Simulation summary

formula, system, method, remark, result
Cu-segregated Mo(001)/TiN(001) coincidence interface, "solute coverage 1 atom per 0.79 nm², 8:9 coincidence cell, 45° rotation, TiN strained -0.7% and -0.7%", r2SCAN meta-GGA, "not checked against measurements; an idealized interface, with no sites tried inside the TiN", free-surface segregation energy from a substitutional site in bulk Mo (negative if bound) (solute on the Mo fracture surface) -1.59 eV
germanium solute at the Σ3[1-10](111) symmetrical tilt grain boundary in body-centered cubic molybdenum, solute concentration at the boundary of 1 atom/0.69 nm², r2SCAN meta-GGA, not checked against measurements, free-surface segregation energy from a substitutional site in bulk Mo (negative if bound) (solute at its most stable site on either fracture surface) -1.85 eV